| Compound | Space group | System | Theory | Remark | Result |
|---|---|---|---|---|---|
| amorphous InGaZnO4 (cooled at 3 K/ps) | - | Zn atom (neighbours O at 1.95, 2.03, 2.04, 2.09 and 2.30 Å; nearest metal Zn at 2.76 Å; 5.06 Å from the defect) at an O vacancy holding one H (charge 0; as H on metal; the missing O was bonded to 1 In, 1 Ga and 1 Zn; nearest metals Ga at 2.0 Å, In at 2.0 Å, Zn at 2.1 Å, Zn at 2.8 Å and Ga at 3.0 Å) | LAK on r²SCAN geometries | not checked against measurements; a learned potential made the glass; it may ionize in a larger cell; the isotropic part lacks core polarization; this form is never the stable one in HSE06 | isotropic part of the ⁶⁷Zn hyperfine interaction 27.7 MHz; smallest-magnitude principal value of the ⁶⁷Zn hyperfine tensor 26.7 MHz; principal ⁶⁷Zn HFCC (middle in magnitude) 27.1 MHz; principal ⁶⁷Zn hyperfine coupling constant of largest magnitude 29.4 MHz |
| amorphous 5:1:3 indium-gallium-zinc oxide | - | O atom (bonded to 4 In; 3.28 Å from the defect) at interstitial H (charge -1; as a hydroxyl; nearest metals Zn at 2.6 Å, In at 2.8 Å, In at 2.9 Å, In at 3.1 Å and In at 3.1 Å) | HSE06 on r²SCAN geometries | such values missed their lab check; a learned potential made the glass; metals trap two of the electrons, and in HSE06 such forms are almost never as stable as charge +1; includes a lasting rearrangement of the glass | ¹⁷O C_Q 2.09 MHz |
| gas-phase ion-pair formation e⁻ + WCl5(NCMe) → WCl5⁻ + MeCN⁺ + e⁻ | - | NCMe: acetonitrile | PBE0-D3(BJ)//ωB97X-D3(BJ) | not checked against measurements | thermochemical threshold Eth(0 K) 9.34 eV |
| gaseous Ga(vinyl)3 | - | name: trivinylgallium | ωB97M-V//ωB97X-D3(BJ) | - | gallium 4p content of the orbital containing the added electron in the relaxed negative ion 52 %; carbon 2p content of the orbital containing the added electron in the relaxed negative ion 29 %; gallium 4s content of the orbital containing the added electron in the relaxed negative ion 9 %; share of the attached electron's orbital in the relaxed anion not accounted for by the isolated atoms' occupied shells 7 %; RMS radius of the excess-electron orbital in the relaxed anion 2.4 angstrom |
| near-interface V_O, monoclinic HfO2(001) on amorphous SiO2 | - | 0.5 Å into the monoclinic HfO2 from interface 2, total charge +1, reaction: H in the O vacancy → the vacancy + H on a nearby anion | r²SCAN + harmonic transition-state theory | one path at one site in one model; only H's modes are counted; no tunnelling; not checked against measurements | ratio of forward rate constants for H and D, kf(H)/kf(D), at 125 °C 2.0; ratio of forward rate constants for H and D, kf(H)/kf(D), at 400 °C 1.6; KIE (kH/kD) of the reverse reaction at 125 °C 3.7; KIE (kH/kD) of the reverse reaction at 400 °C 2.4 |
| gaseous TiCpH | - | name: (cyclopentadienyl)hydridotitanium | B2GP-PLYP-D3(BJ)//ωB97X-D3(BJ) | not checked against measurements; a ground state's spin is unsure; more diffuse functions might bind the anion more | EA (adiabatic) 0.21 eV; vertical photodetachment energy of the anion 0.22 eV |
| Si-terminated MoSi2(10-11) slab (hexagonal bulk structure) with SiBr2I adsorbed | - | - | r²SCAN+rVV10//rev-vdW-DF2 | the same calculation in rev-vdW-DF2 missed its lab check; the surface itself rearranges; some starts fell apart, so it may be short-lived | formation energy with HBr(g), SiH4(g), HI(g) and H2(g) as reference species -3.54 eV |
| reaction [Ta(HPO4)(OH)3(H2O)2](aq) ⇌ [Ta(HPO4)(OH)4(H2O)]⁻(aq) + H⁺(aq) | - | ligand, in any protonation state: phosphate | LC-ωPBE-D3(BJ)/SMD//B3LYP-D4 with no outer waters and a literature proton hydration energy | the same calculation in ωB97M-V/SMD missed its lab check; the method's mean absolute error on like measurements is 4.1 log units | −log Ka at 25 °C 2.2 |
| Al6 Re1 | Cmcm | Re monovacancy (VRe) | r²SCAN + transition-state theory with r²SCAN vibrations | this method missed its lab check on diffusion in compounds; a lower path may exist; may not be converged with the cell's size | lg D of the migrating defect in the [100] direction (a axis), D in cm² s⁻¹, 300 °C -37.1 |
| aqueous-phase Si–N bond cleavage by H2O, aided by F⁻, in the SiN_x model cluster Si(NHSiH3)3-NH2 | - | 3 extra explicit H2O, [etchant] = 1 M, associative pathway | ωB97M-V/SMD//B3LYP-D4 | this method missed its lab check; in ωB97M-V/SMD it lies below a neighboring minimum, so is no barrier from that side | Gibbs free energy of TS2 (Si–N bond cleavage) relative to the separated reactants at 25 °C 10.1 kJ mol⁻¹ |
| bare AlN(10-10) | - | band of the symmetric C-H stretch of CH3 bonded to Al and Si (one mode per cell) at the reacting site after the step SiMe3(NMe2) → SiMe3* + NMe2*, cell area 0.9 nm² | PBEsol | the product may have lower forms | avg. bond length (stretching bonds) 1.115 angstrom |
| Heusler LuCu2In | Fm-3m | r2SCAN-optimized geometry | r2SCAN | - | mean Fermi velocity vF 7.90 ×10⁵ m/s |
| GaAs(110), with one OH on each top Ga and one H on each top As | - | surface O atom (bonded to H and Ga, and to Hf of the adsorbate; level with the adsorbate-free surface's top heavy atom) beside the adsorbed product of the step O-H* + HfCl4 → O-HfCl3* + HCl, coverage 0.74 per nm² | r²SCAN+rVV10 | the surface is metastable, as it has a lower form; the product may have lower forms | bonded O–H distance 0.97 angstrom; bonded O–Ga distance 1.88 angstrom; interatomic distance of the O-Hf bond (substrate to adsorbate) 2.25 angstrom |
| H2S molecule adsorbed on an amorphous Si2N2O surface bearing 1.7 NH2, 3.4 OH and 3.4 NH per square nanometer | - | molecular adsorbate, areal density 0.85 nm⁻² | r²SCAN+rVV10 | one small patch, and a learned potential made the glass; the surface is metastable, as it has a lower form | net QTAIM charge of the adsorbate 0.00 e; change in vacuum level on adsorption 0.25 eV |
| the transition state of the gas-phase abstraction HfF4 + CH3 → HfF3 + CH3F | - | doublet path | ωB97X-D3(BJ) | - | absolute value of the imaginary frequency 1082 cm⁻¹; d(Hf–C) of the additional bond between the reactants 3.35 angstrom; Mayer bond order for the additional inter-reactant Hf-C bond 0.36; sum of Hirshfeld atomic charges Σq over the fragment from reactant 1 -0.22 e; fragment spin population of reactant 1 0.66 |
| InP(110) slab, initially bare, with F surface coverage of 10.9 atoms per square nanometre | - | reaction HF(g) → F(surface) + 1/2 H2(g), 1.47 nm² surface cell | rev-vdW-DF2//r²SCAN+rVV10 | r2SCAN+rVV10 missed its lab check on metals; a rebuilt layer, which a real surface needn't reach | mean reaction energy between zero coverage and this coverage -0.58 eV |